LaNi2PN (Cmcm) / DFT-HSE06 / calculated band gap Eg 0.00 eV
Y6Zn3Al2Ga (Immm, orthorhombic) / DFT-HSE06 / calculated band gap Eg 0.00 eV
Nb7Mo (P4/mmm) / optB88-vdW / calculated band gap Eg 0.00 eV
CdZn2STe2 (I-4m2) / DD-r2SCANH / calculated band gap Eg 2.03 eV
ordered Ga0.5Al0.5As (I-42d, tetragonal), in the GaAlP2 lattice / DFT-HSE06 / calculated band gap Eg 1.86 eV
Sc2InYN4 (P2/m, monoclinic) / PBE0-1/3 / calculated band gap Eg 3.18 eV
Cd2Zn5O7 (R3m, rhombohedral) / DFT-HSE06 / calculated band gap Eg 1.06 eV
PtZnSi (F-43m, cubic) / DFT-HSE06 / calculated band gap Eg 0.00 eV